Computed values

r2SCAN+rVV10 run on vertical CaI₂/BiTeBr heterostructure of monolayers finished: binding energy E_b = 8.08 meV/Å^2, vdW gap width = 3.65 Å, interface dipole energy = -0.0357 eV
r2SCAN+rVV10 run on vertical MoS₂/SnSe₂ heterostructure of monolayers finished: binding energy E_b = 15.1 meV/Å^2, vdW gap width = 3.44 Å, interface dipole energy = 0.0382 eV
r2SCAN+rVV10 run on vertical HgI₂/ZrSe₃ heterostructure of monolayers finished: binding energy E_b = 10.9 meV/Å^2, vdW gap width = 3.62 Å, interface dipole energy = -0.0121 eV
r2SCAN+rVV10 run on PtSSe on In2Se3-tet finished: binding energy E_b = 13.0 meV/Å^2, vdW gap width = 3.51 Å, interface dipole energy = 0.0394 eV
r2SCAN+rVV10 run on vertical MoSeTe/ZrS₂ heterostructure of monolayers (remark: unreliable, as it has next to no gap) finished: binding energy E_b = 16.2 meV/Å^2, vdW gap width = 3.55 Å, interface dipole energy = -0.464 eV
r2SCAN+rVV10 run on vertical WTe₂/ZrSe₂ heterostructure of monolayers (remark: unreliable, as it has next to no gap) finished: binding energy E_b = 16.1 meV/Å^2, vdW gap width = 3.60 Å, interface dipole energy = -0.234 eV
r2SCAN+rVV10 run on vertical Sb₂Te₃/GaSe heterostructure of monolayers finished: binding energy E_b = 13.3 meV/Å^2, vdW gap width = 3.56 Å, interface dipole energy = 0.0351 eV
r2SCAN+rVV10 run on vertical CaI₂/PdS₂ heterostructure of monolayers finished: binding energy E_b = 10.4 meV/Å^2, vdW gap width = 3.51 Å, interface dipole energy = -0.0826 eV
r2SCAN+rVV10 run on vertical InOBr/HfNI heterostructure of monolayers finished: binding energy E_b = 11.8 meV/Å^2, vdW gap width = 3.62 Å, interface dipole energy = 0.0331 eV
r2SCAN+rVV10 run on ZrNI on PtO2 (remark: unreliable, as it has next to no gap) finished: binding energy E_b = 16.9 meV/Å^2, vdW gap width = 3.10 Å
r2SCAN+rVV10 run on PbO on MoSeTe finished: binding energy E_b = 13.0 meV/Å^2, vdW gap width = 3.89 Å, interface dipole energy = -0.0770 eV
r2SCAN+rVV10 run on vertical HfNCl/CdI₂ heterostructure of monolayers finished: binding energy E_b = 10.8 meV/Å^2, vdW gap width = 3.58 Å, interface dipole energy = -0.0367 eV
r2SCAN+rVV10 run on vertical LaOBr/BiI₃ heterostructure of monolayers finished: binding energy E_b = 8.87 meV/Å^2, vdW gap width = 3.66 Å, interface dipole energy = -0.0251 eV
r2SCAN+rVV10 run on vertical MoSSe/Mo₀.₇₅W₀.₂₅Se₂ heterostructure of monolayers finished: binding energy E_b = 17.5 meV/Å^2, vdW gap width = 3.55 Å, interface dipole energy = -0.0215 eV
r2SCAN+rVV10 run on Mo0.75W0.25Te2 on HfS2 (remark: unreliable, as it has next to no gap) finished: binding energy E_b = 15.7 meV/Å^2, vdW gap width = 3.61 Å, interface dipole energy = -0.158 eV
r2SCAN+rVV10 run on vertical GeH/In2Se3-up heterostructure of monolayers (remark: unreliable, as it has next to no gap) finished: binding energy E_b = 8.60 meV/Å^2, vdW gap width = 2.70 Å, interface dipole energy = -0.518 eV